DFT results

formula & space group & method & excess enthalpy over a mechanical mixture of C2/m Lu4S4TeSe and C2/m La4S4TeSe [meV per atom] \\
\hline
La3LuS4SeTe & P1 & r2SCAN+D4+SOC & 23.04 \\